DFT results

Within r2SCAN, a Te substitutional on Si in hexagonal moly disilicide (substituted fraction x = 1/18) is found to have a substitution energy of 4.59 eV.